PBEsol + harmonic transition-state theory on rescaled r2SCAN geometries and vibrations predicts that N diffusing interstitially in AlOs (space group Pm-3m) (under 1 bar each of NH3 and H2, as if the solution stayed dilute and no compound formed) (remark: not checked against measurements) has a log₁₀ of the permeability Φ (atoms m⁻¹ s⁻¹) at 100 °C of -23.5, a log₁₀ of the permeability Φ (atoms m⁻¹ s⁻¹) at 400 °C of -2.2 and a log₁₀ of the permeability Φ (atoms m⁻¹ s⁻¹) at 800 °C of 7.8.